Relaxed structures from a DFT study of interstitial O near the interface of amorphous HfO2 on amorphous InGa3Zn2O8

They can include metastable forms and reference structures, such as a clean host or a free molecule. Learned potentials proposed many of the starting structures, and made any amorphous part.

A periodic cell (Ga30Hf40In10O161Zn20, charge -2), relaxed in r2SCAN:
261
Lattice="11 0 0 0 11 0 0 0 25.96" pbc="T T T"
O 6.234 8.445 0.048
Ga 0.876 4.861 0.155
O 0.611 1.342 0.397
Ga 1.796 9.367 0.546
O 4.277 0.012 0.682
O 4.507 5.796 0.809
O 10.266 5.849 0.946
O 0.456 8.119 0.863
O 3.422 8.471 0.929
Zn 4.774 1.912 0.965
In 9.739 2.453 1.079
O 7.714 9.973 1.331
Zn 7.287 0.863 1.7
O 1.813 5.522 1.669
O 7.18 5.858 1.712
Zn 7.07 7.972 1.769
In 9.799 9.804 1.807
Zn 5.675 4.597 2.049
O 1.066 10.384 1.956
Ga 1.407 1.304 2.127
O 6.207 2.641 2.148
Ga 4.494 9.774 2.083
O 3.159 2.041 2.179
Ga 0.5 6.785 2.26
O 0.593 3.04 2.393
O 9.001 7.777 2.358
O 9.354 0.867 2.468
Ga 8.893 5.634 2.524
In 3.461 6.774 2.469
O 8.919 3.74 2.563
Zn 2.607 3.856 2.686
O 5.228 8.088 2.877
O 5.779 0.066 2.976
O 1.705 7.856 3.167
O 4.222 4.881 3.395
O 3.362 10.169 3.5
Zn 7.54 2.905 3.598
O 10.587 5.817 3.564
Zn 4.068 1.026 3.686
Ga 1.52 9.668 3.731
Ga 0.137 4.078 3.879
O 10.308 9.641 3.981
O 1.178 0.767 4.076
O 8.177 6.044 4.304
In 10.085 0.797 4.49
In 9.055 7.953 4.494
Ga 6.748 10.648 4.457
O 1.869 4.264 4.578
Ga 5.449 7.88 4.719
O 7.099 8.887 4.72
O 8.025 0.958 4.941
O 3.462 6.885 4.883
O 10.224 2.968 5.033
O 6.623 3.545 5.114
Ga 3.446 5.032 5.161
O 3.694 1.988 5.256
Ga 7.215 5.186 5.56
O 1.62 9.321 5.595
O 5.889 6.429 5.723
O 5.858 0.242 5.962
In 1.91 1.273 6.006
Ga 2.747 8.014 6.12
Zn 5.07 2.905 6.172
O 4.563 8.687 6.341
O 9.737 7.901 6.458
O 10.813 0.334 6.554
Zn 0.007 9.327 6.669
Ga 7.448 1.101 6.756
Ga 10.434 3.399 6.8
O 4.066 4.523 6.839
Ga 4.731 10.38 7.099
O 1.054 2.667 7.31
O 10.529 5.149 7.281
O 7.939 5.181 7.281
O 3.027 0.033 7.381
Zn 5.644 7.227 7.418
O 6.313 2.313 7.572
O 9.088 2.315 7.575
Ga 9.112 6.616 7.622
O 2.022 7.42 7.699
O 8.31 10.751 7.77
Ga 9.922 0.625 8.204
O 7.403 7.644 8.207
Zn 0.921 5.87 8.275
O 0.383 9.814 8.65
O 5.777 10.396 8.594
In 7.686 3.596 8.689
Ga 4.187 4.657 8.774
Ga 7.439 9.412 8.839
O 4.533 6.657 8.882
Ga 2.186 10.34 8.878
Zn 1.762 2.651 9.021
O 3.761 2.852 9.129
Zn 5.463 1.535 9.173
O 10.201 6.893 9.21
Ga 2.84 7.386 9.436
O 5.992 4.619 9.539
O 3.457 9.175 9.524
O 2.361 5.453 9.579
O 1.942 0.768 9.964
O 9.912 0.994 10.034
Ga 10.712 8.688 10.012
O 7.172 2.04 10.092
O 8.934 9.33 10.108
In 6.318 6.618 10.184
O 8.846 4.153 10.451
O 6.412 8.817 10.46
O 1.341 7.836 10.585
Ga 4.852 9.878 10.645
Ga 9.555 5.856 10.683
O 4.826 0.697 10.755
O 1.136 3.136 10.758
Ga 8.306 0.917 11.009
Zn 0.492 0.434 11.145
In 3.316 2.002 11.205
O 8.148 6.857 11.155
Ga 1.847 4.808 11.419
Zn 7.235 3.453 11.6
O 3.544 4.036 11.646
O 10.973 5.301 11.681
Ga 7.941 8.809 11.671
O 0.067 9.588 11.835
O 5.087 6.644 11.857
In 10.293 3.121 12.043
O 7.668 10.674 12.196
O 4.466 9.335 12.336
O 8.386 2.079 12.496
Ga 1.132 8.02 12.487
Ga 4.737 5.031 12.552
O 0.026 1.275 12.825
O 2.102 6.312 12.797
O 2.86 0.931 12.924
O 6.154 4.002 12.982
Zn 5.679 8.048 13.145
O 1.318 3.711 13.329
O 7.582 8.223 13.347
O 10.574 7.379 13.371
Zn 10.385 10.395 13.468
Zn 3.466 10.18 13.642
O 9.74 4.157 13.819
Hf 0.245 5.497 13.883
O 2.09 8.611 14.036
Hf 7.417 0.816 14.109
Hf 1.624 1.937 14.108
O 4.287 5.266 14.375
Zn 8.92 7.434 14.502
Hf 3.179 6.943 14.708
O 8.929 10.678 14.721
O 5.769 2.034 14.776
O 4.893 8.001 14.898
O 0.534 10.748 15.029
Hf 5.665 4.024 15.173
O 6.118 10.591 15.222
O 8.496 2.122 15.343
O 7.314 5.002 15.385
O 1.655 5.682 15.358
O 3.095 2.483 15.479
O 3.274 10.58 15.519
O 10.057 5.938 15.602
O 0.489 2.123 15.775
Hf 9.024 4.122 15.822
Hf 9.968 0.849 16.096
Hf 4.612 0.954 16.103
O 8.021 7.953 16.101
Hf 1.55 9.446 16.188
Hf 6.194 8.814 16.386
O 2.739 7.695 16.586
O 0.026 8.066 16.698
O 10.924 4.075 17.036
Hf 0.651 6.134 17.084
Hf 1.839 2.949 17.163
O 5.388 3.941 17.152
O 5.463 7.106 17.357
O 10.214 10.377 17.471
O 5.945 1.109 17.597
O 8.398 4.313 17.746
Hf 9.19 8.506 17.715
O 3.476 1.788 17.854
O 9.522 1.806 17.87
O 4.984 9.606 17.916
O 7.526 9.689 17.857
O 2.147 10.077 17.917
O 2.14 4.778 17.961
Hf 6.751 5.762 18.295
Hf 3.741 7.977 18.414
O 1.05 1.755 18.588
O 8.431 6.867 18.632
Hf 5.281 2.681 18.838
Hf 10.017 3.651 18.883
O 10.791 5.723 18.937
O 1.696 7.479 18.989
Hf 10.098 0.392 19.245
Hf 6.436 10.837 19.22
Hf 2.668 0.47 19.323
O 3.764 6.209 19.442
O 10.212 8.453 19.539
O 6.312 4.251 19.641
O 6.938 1.839 19.829
Hf 1.811 5.564 19.921
O 6.151 6.648 19.904
O 4.6 0.874 19.972
O 3.302 9.324 20.094
O 8.419 10.69 20.086
O 0.792 10.767 20.199
O 0.75 3.858 20.334
O 8.897 4.543 20.324
O 9.85 2.055 20.432
O 4.151 3.438 20.427
Hf 9.509 6.529 20.473
Hf 1.028 8.747 20.491
Hf 4.911 5.452 21.009
O 6.159 9.748 20.973
O 2.353 1.562 21.153
Hf 7.523 3.248 21.186
O 0.44 6.791 21.281
O 8.147 7.729 21.399
Hf 0.548 2.255 21.51
O 2.746 5.7 21.71
Hf 8.12 9.66 21.843
Hf 4.387 9.057 21.903
Hf 4.179 2.056 21.996
O 10.278 9.492 21.967
O 6.664 4.902 22.101
O 5.206 7.193 22.224
O 2.282 8.488 22.191
O 6.204 2.153 22.492
O 9.179 5.769 22.539
O 4.237 10.98 22.547
O 8.681 2.816 22.881
O 4.179 3.923 22.931
Hf 7.226 6.699 22.96
O 0.502 3.46 23.11
Hf 1.673 6.78 23.061
O 0.417 0.943 23.246
O 7.133 8.763 23.504
O 8.671 10.795 23.524
Hf 9.683 4.323 23.793
Hf 10.681 10.154 23.759
O 3.152 1.716 24.05
O 0.358 8.212 23.997
O 4.225 8.953 24.072
Hf 7.117 2.229 24.366
O 0.317 5.793 24.502
O 5.787 5.947 24.543
O 3.085 6.35 24.454
Hf 3.932 10.887 24.569
O 6.076 0.345 24.712
Hf 1.27 2.173 24.671
Hf 4.143 4.482 24.752
O 8.4 6.728 24.783
O 8.061 3.957 25.021
O 1.897 10.332 24.969
Hf 7.489 9.966 25.147
O 5.447 3.029 25.41
Hf 10.183 7.35 25.373
Hf 4.625 7.455 25.355
O 10.677 3.506 25.512
O 2.336 3.815 25.496
O 9.596 9.427 25.509
Zn 7.24 5.483 25.81
O 8.202 1.335 25.902

A periodic cell (Ga30Hf40In10O161Zn20, charge -2), relaxed in r2SCAN:
261
Lattice="11 0 0 0 11 0 0 0 25.96" pbc="T T T"
O 6.327 8.257 0.006
Ga 0.856 4.85 0.163
O 0.603 1.287 0.372
Ga 1.806 9.272 0.553
O 4.5 5.716 0.744
O 4.231 10.958 0.691
O 0.565 7.941 0.76
O 10.214 5.804 0.942
O 3.463 8.414 0.918
Zn 4.721 1.864 0.978
In 9.706 2.413 1.088
O 7.621 9.92 1.34
Zn 7.23 0.817 1.689
O 1.792 5.463 1.688
O 7.183 5.826 1.652
Zn 7.062 7.921 1.807
In 9.731 9.795 1.815
O 1.012 10.3 1.925
Zn 5.688 4.554 2.01
Ga 1.374 1.243 2.11
O 6.176 2.592 2.144
Ga 4.473 9.73 2.1
O 3.124 1.99 2.185
Ga 0.471 6.745 2.252
O 9.031 7.767 2.338
O 0.563 2.979 2.395
In 3.446 6.729 2.434
O 9.323 0.825 2.475
Ga 8.872 5.566 2.496
O 8.881 3.682 2.578
Zn 2.601 3.808 2.687
O 5.22 8.041 2.869
O 5.733 0.03 2.99
O 1.679 7.814 3.153
O 4.221 4.868 3.367
O 3.319 10.12 3.491
Zn 7.503 2.838 3.608
O 10.558 5.767 3.554
Zn 4.024 0.974 3.701
Ga 1.47 9.622 3.725
Ga 0.137 4.039 3.872
O 10.291 9.617 3.986
O 1.16 0.715 4.056
O 8.13 6.035 4.252
In 10.072 0.775 4.491
In 9.056 7.917 4.48
Ga 6.738 10.62 4.451
O 1.871 4.248 4.561
Ga 5.434 7.846 4.713
O 7.092 8.858 4.698
O 8.006 0.95 4.923
O 3.459 6.877 4.874
O 10.232 2.939 5.037
O 6.588 3.533 5.104
Ga 3.444 5.025 5.146
O 3.663 1.945 5.266
Ga 7.205 5.168 5.535
O 1.605 9.296 5.591
O 5.882 6.408 5.729
O 5.85 0.231 5.947
In 1.885 1.206 6.011
Ga 2.751 8.007 6.122
Zn 5.038 2.885 6.168
O 4.568 8.671 6.334
O 9.738 7.881 6.443
O 10.807 0.306 6.546
Ga 7.434 1.09 6.746
Zn 0.013 9.299 6.699
Ga 10.448 3.392 6.799
O 4.047 4.511 6.832
Ga 4.737 10.363 7.092
O 7.95 5.178 7.248
O 1.05 2.624 7.308
O 10.544 5.14 7.282
Zn 5.661 7.222 7.419
O 3.029 10.988 7.388
O 6.304 2.311 7.555
O 9.082 2.313 7.553
Ga 9.117 6.61 7.619
O 2.037 7.437 7.715
O 8.313 10.745 7.753
Ga 9.916 0.637 8.187
O 7.41 7.643 8.217
Zn 0.925 5.883 8.282
O 5.793 10.404 8.572
In 7.685 3.602 8.659
O 0.419 9.807 8.659
Ga 4.189 4.661 8.77
Ga 7.446 9.418 8.841
O 4.542 6.66 8.881
Ga 2.216 10.332 8.915
Zn 1.773 2.655 9.015
O 3.774 2.855 9.135
Zn 5.479 1.497 9.154
O 10.212 6.905 9.195
O 6.002 4.63 9.537
Ga 2.852 7.388 9.456
O 2.366 5.461 9.577
O 3.478 9.177 9.608
O 1.974 0.789 9.963
O 9.918 0.993 10.009
Ga 10.74 8.704 10.03
O 7.187 2.032 10.053
O 8.956 9.326 10.107
In 6.312 6.635 10.2
O 8.851 4.175 10.416
O 6.425 8.847 10.468
O 1.353 7.835 10.603
O 1.082 3.162 10.719
Ga 9.554 5.878 10.663
Ga 4.865 9.88 10.735
O 4.851 0.7 10.762
Ga 8.33 0.944 11.006
Zn 0.505 0.487 11.127
In 3.352 2.019 11.205
O 8.145 6.867 11.154
Ga 1.804 4.799 11.413
Zn 7.186 3.461 11.525
O 3.513 4.065 11.633
O 10.975 5.368 11.679
Ga 7.96 8.818 11.667
O 0.123 9.628 11.839
O 5.046 6.756 11.852
In 10.257 3.183 12.032
O 7.725 10.687 12.198
O 8.35 2.133 12.471
Ga 4.644 5.143 12.517
Ga 1.179 8.065 12.514
O 4.574 9.428 12.467
O 10.971 1.327 12.778
O 2.122 6.358 12.84
O 2.826 0.954 12.898
O 6.109 4.122 12.852
Zn 5.713 8.063 13.246
O 1.289 3.755 13.293
O 7.613 8.24 13.345
O 10.616 7.439 13.397
Zn 10.447 10.44 13.471
Zn 3.517 10.287 13.724
O 9.72 4.251 13.788
Hf 0.271 5.55 13.89
Hf 7.439 0.8 14.087
Hf 1.569 1.943 14.086
O 2.151 8.679 14.076
O 4.28 5.315 14.364
O 5.747 2.004 14.509
Zn 8.931 7.457 14.505
O 9.02 10.724 14.734
Hf 3.196 7.005 14.782
Hf 5.71 4.011 14.969
O 4.98 7.981 15.036
O 0.683 10.943 14.967
O 8.442 2.176 15.325
O 7.301 5.039 15.302
O 6.2 10.653 15.307
O 1.658 5.746 15.417
O 2.988 2.483 15.458
O 10.05 5.992 15.601
O 3.381 10.683 15.606
O 0.385 2.321 15.707
Hf 9.002 4.175 15.777
Hf 9.984 0.971 16.082
Hf 4.686 1.172 16.097
O 8.027 8.079 16.083
Hf 1.593 9.589 16.211
Hf 6.228 8.905 16.488
O 2.806 7.805 16.632
O 0.104 8.129 16.608
O 5.232 3.418 16.793
Hf 1.824 3.046 17.128
O 10.902 4.149 17.074
Hf 0.597 6.19 17.119
O 10.471 10.482 17.344
Hf 9.31 8.687 17.577
O 5.932 1.086 17.664
O 8.343 4.425 17.667
O 5.672 7.173 17.668
O 9.442 1.763 17.903
O 3.446 1.865 17.894
O 7.657 9.862 17.887
O 2.151 4.87 18.004
O 2.245 10.099 17.968
O 5.07 9.601 18.097
O 1.012 1.864 18.521
Hf 7.04 5.917 18.472
O 8.773 7.03 18.51
Hf 3.688 8.099 18.502
Hf 5.242 2.745 18.793
Hf 10.047 3.558 18.88
O 10.789 5.718 19.003
O 1.617 7.543 19.007
Hf 10.084 0.266 19.268
Hf 2.673 0.556 19.335
Hf 6.449 10.894 19.289
O 5.849 4.615 19.356
O 10.227 9.024 19.435
O 3.803 6.441 19.682
O 6.886 2.056 19.851
Hf 1.73 5.632 19.935
O 4.62 0.889 20.024
O 8.741 4.418 20.115
O 3.244 9.404 20.162
O 8.343 10.844 20.242
O 0.849 10.924 20.213
O 0.687 3.87 20.349
O 4.098 3.358 20.439
O 7.256 6.561 20.404
O 9.858 2 20.461
Hf 9.399 6.405 20.462
Hf 0.985 8.867 20.548
O 6.184 9.644 20.974
Hf 4.691 5.217 21.141
O 2.365 1.606 21.197
Hf 7.642 3.168 21.349
O 0.374 6.872 21.269
Hf 0.537 2.244 21.54
O 2.608 5.553 21.754
O 8.739 7.817 21.82
Hf 4.388 9.012 21.906
Hf 8.169 9.671 21.907
Hf 4.208 1.966 22.015
O 6.52 4.699 22.031
O 10.464 9.699 21.965
O 5.187 7.096 22.064
O 2.301 8.433 22.214
O 9.037 5.379 22.314
O 6.223 2.031 22.554
Hf 7.185 6.649 22.621
O 4.226 10.928 22.563
O 4.166 3.899 22.899
O 8.678 2.687 23.04
O 0.428 3.449 23.143
Hf 1.61 6.757 23.061
O 0.461 0.94 23.285
O 7.041 8.695 23.45
O 8.698 10.694 23.595
Hf 10.744 10.151 23.819
Hf 9.594 4.349 23.896
O 0.278 8.169 23.964
O 3.152 1.677 24.083
O 4.252 8.901 24.059
Hf 7.089 2.156 24.448
O 5.766 5.896 24.429
O 3.074 6.326 24.418
O 0.286 5.756 24.497
O 8.515 6.453 24.542
Hf 3.893 10.833 24.584
Hf 1.25 2.201 24.676
O 6.052 0.257 24.761
Hf 4.134 4.449 24.76
O 1.881 10.218 24.956
O 8.009 3.871 25.137
Hf 7.446 9.854 25.136
Hf 4.649 7.392 25.308
O 5.388 2.972 25.425
Hf 10.134 7.31 25.36
O 2.328 3.82 25.497
O 10.668 3.481 25.557
O 9.559 9.334 25.577
Zn 7.207 5.526 25.715
O 8.199 1.252 25.933

A periodic cell (Ga30Hf40In10O161Zn20, charge -2), relaxed in r2SCAN:
261
Lattice="11 0 0 0 11 0 0 0 25.96" pbc="T T T"
O 6.287 8.329 0.019
Ga 0.818 4.882 0.17
O 0.576 1.324 0.38
Ga 1.777 9.31 0.555
O 4.223 10.984 0.688
O 4.462 5.745 0.774
O 0.524 7.989 0.77
O 10.184 5.843 0.947
O 3.427 8.447 0.938
Zn 4.707 1.893 0.969
In 9.675 2.446 1.071
O 7.61 9.966 1.345
O 7.158 5.854 1.648
Zn 7.21 0.859 1.687
O 1.759 5.498 1.694
Zn 7.041 7.955 1.8
In 9.715 9.826 1.814
O 0.99 10.338 1.929
Zn 5.664 4.585 2.019
Ga 1.349 1.278 2.116
O 6.153 2.619 2.148
Ga 4.453 9.757 2.104
O 3.104 2.017 2.179
Ga 0.44 6.779 2.254
O 9.001 7.801 2.341
O 0.542 3.015 2.396
O 9.309 0.861 2.47
Ga 8.846 5.593 2.493
In 3.415 6.755 2.457
O 8.857 3.71 2.569
Zn 2.574 3.837 2.683
O 5.201 8.065 2.876
O 5.715 0.054 2.997
O 1.647 7.843 3.165
O 4.199 4.877 3.375
O 3.297 10.151 3.491
Zn 7.486 2.866 3.607
O 10.531 5.798 3.559
Zn 4.01 1.007 3.693
Ga 1.451 9.652 3.726
Ga 0.116 4.069 3.877
O 10.276 9.642 3.991
O 1.142 0.744 4.06
O 8.102 6.054 4.252
In 10.055 0.8 4.49
In 9.042 7.933 4.481
Ga 6.721 10.637 4.454
O 1.849 4.27 4.567
Ga 5.433 7.857 4.715
O 7.081 8.875 4.705
O 7.995 0.959 4.931
O 3.443 6.886 4.869
O 10.207 2.962 5.036
O 6.579 3.541 5.113
Ga 3.43 5.03 5.151
O 3.655 1.962 5.269
Ga 7.195 5.177 5.544
O 1.598 9.321 5.595
O 5.867 6.416 5.734
O 5.844 0.236 5.962
In 1.88 1.214 6.012
Ga 2.738 8.022 6.111
Zn 5.034 2.889 6.181
O 4.557 8.677 6.335
O 9.733 7.883 6.442
O 10.798 0.319 6.551
Zn 10.995 9.312 6.686
Ga 7.432 1.092 6.754
Ga 10.436 3.394 6.8
O 4.039 4.518 6.834
Ga 4.731 10.365 7.102
O 1.042 2.633 7.309
O 10.539 5.143 7.277
O 7.948 5.172 7.254
O 3.025 0 7.389
Zn 5.651 7.229 7.424
O 6.303 2.309 7.568
O 9.08 2.313 7.568
Ga 9.116 6.606 7.617
O 2.034 7.43 7.701
O 8.311 10.747 7.765
Ga 9.916 0.637 8.199
O 7.413 7.638 8.208
Zn 0.928 5.876 8.266
O 5.787 10.387 8.586
In 7.683 3.596 8.677
O 0.408 9.802 8.655
Ga 4.186 4.654 8.772
Ga 7.451 9.408 8.84
O 4.544 6.66 8.891
Ga 2.205 10.329 8.904
Zn 1.771 2.648 9.012
O 3.772 2.844 9.122
Zn 5.482 1.502 9.169
O 10.214 6.894 9.197
Ga 2.852 7.383 9.438
O 5.997 4.623 9.53
O 2.368 5.451 9.564
O 3.471 9.171 9.581
O 1.965 0.776 9.963
O 9.924 0.99 10.027
Ga 10.739 8.686 10.022
O 7.189 2.026 10.079
O 8.961 9.325 10.11
In 6.324 6.618 10.197
O 8.856 4.155 10.434
O 6.437 8.825 10.461
O 1.357 7.821 10.591
O 1.121 3.146 10.738
Ga 9.569 5.857 10.668
Ga 4.876 9.866 10.693
O 4.843 0.685 10.761
Ga 8.328 0.923 11.018
Zn 0.507 0.455 11.137
O 8.161 6.854 11.146
In 3.344 2.011 11.194
Ga 1.839 4.806 11.407
Zn 7.236 3.444 11.578
O 3.542 4.054 11.611
O 10.989 5.33 11.678
Ga 7.967 8.809 11.666
O 0.129 9.604 11.844
O 5.104 6.681 11.88
In 10.298 3.143 12.038
O 7.715 10.673 12.213
O 4.569 9.357 12.412
O 8.4 2.096 12.492
Ga 4.707 5.062 12.534
Ga 1.19 8.033 12.498
O 0.034 1.298 12.811
O 2.136 6.325 12.813
O 2.869 0.941 12.906
O 6.116 3.999 12.918
Zn 5.733 8.03 13.23
O 1.339 3.732 13.312
O 7.631 8.22 13.338
O 10.635 7.409 13.385
Zn 10.476 10.412 13.489
Zn 3.527 10.241 13.653
O 9.763 4.197 13.8
Hf 0.286 5.519 13.886
Hf 7.476 0.783 14.124
Hf 1.631 1.943 14.098
O 2.174 8.63 14.056
O 4.286 5.259 14.366
Zn 8.962 7.447 14.492
O 5.809 1.996 14.68
O 9.041 10.698 14.747
Hf 3.224 6.951 14.755
O 5.006 7.918 15.019
O 0.675 10.857 15.019
Hf 5.695 3.998 15.089
O 8.525 2.138 15.345
O 7.323 5.005 15.285
O 6.221 10.595 15.305
O 1.679 5.714 15.396
O 3.095 2.476 15.459
O 3.408 10.601 15.537
O 10.071 5.973 15.591
O 0.487 2.238 15.75
Hf 9.019 4.157 15.786
Hf 10.034 0.918 16.108
Hf 4.678 1.044 16.115
O 8.073 8.086 16.054
Hf 1.658 9.499 16.177
Hf 6.251 8.836 16.474
O 2.846 7.73 16.625
O 0.124 8.114 16.645
O 5.312 3.679 17.004
Hf 1.878 3.023 17.139
O 10.925 4.128 17.054
Hf 0.631 6.164 17.108
O 10.356 10.439 17.453
Hf 9.297 8.612 17.619
O 5.954 1.097 17.656
O 8.338 4.333 17.679
O 5.687 7.116 17.688
O 3.49 1.826 17.859
O 9.508 1.797 17.904
O 7.612 9.75 17.916
O 2.276 10.1 17.901
O 2.176 4.852 17.993
O 5.052 9.589 18.032
O 8.704 6.876 18.384
O 1.076 1.847 18.538
Hf 7.011 5.802 18.521
Hf 3.749 8.023 18.501
Hf 5.253 2.717 18.842
Hf 10.063 3.616 18.887
O 10.829 5.728 18.986
O 1.704 7.513 19.015
Hf 10.072 0.356 19.281
Hf 2.661 0.523 19.305
Hf 6.446 10.863 19.267
O 10.18 8.59 19.534
O 6.074 4.439 19.668
O 3.884 6.339 19.666
O 6.91 1.968 19.853
Hf 1.778 5.608 19.941
O 4.598 0.888 20.015
O 8.784 4.477 20.129
O 3.289 9.353 20.138
O 0.833 10.78 20.071
O 8.376 10.783 20.174
O 0.736 3.877 20.34
O 4.036 3.379 20.436
O 7.282 6.618 20.395
Hf 9.415 6.582 20.392
O 9.896 2.036 20.455
Hf 1.005 8.795 20.546
O 6.182 9.685 20.982
O 2.305 1.535 21.189
Hf 7.54 3.289 21.261
Hf 4.688 5.219 21.251
O 0.411 6.837 21.287
Hf 0.535 2.306 21.569
O 2.631 5.597 21.777
O 8.732 7.9 21.85
Hf 4.385 9.033 21.91
Hf 8.155 9.738 21.923
O 10.451 9.774 21.948
Hf 4.153 1.973 22.014
O 5.189 7.135 22.062
O 6.52 4.787 22.18
O 2.288 8.459 22.219
O 9.077 5.506 22.303
O 6.16 2.096 22.515
Hf 7.216 6.714 22.636
O 4.208 10.949 22.562
O 8.625 2.784 22.943
O 4.127 3.913 22.924
O 0.436 3.52 23.15
Hf 1.589 6.78 23.079
O 0.422 1.003 23.304
O 7.026 8.762 23.464
O 8.683 10.771 23.6
Hf 9.569 4.402 23.841
Hf 10.726 10.195 23.809
O 0.25 8.206 23.952
O 3.119 1.7 24.073
O 4.225 8.928 24.067
Hf 7.069 2.209 24.394
O 3.049 6.357 24.441
O 0.266 5.801 24.512
O 5.72 5.94 24.476
O 8.477 6.503 24.552
Hf 3.875 10.861 24.583
O 6.025 0.311 24.735
Hf 1.228 2.243 24.696
Hf 4.114 4.489 24.79
O 1.855 10.253 24.957
O 7.997 3.904 25.1
Hf 7.425 9.922 25.145
Hf 4.618 7.433 25.336
O 5.377 3.007 25.419
Hf 10.107 7.352 25.356
O 10.635 3.519 25.541
O 2.307 3.852 25.522
O 9.537 9.379 25.566
Zn 7.188 5.538 25.713
O 8.157 1.297 25.914
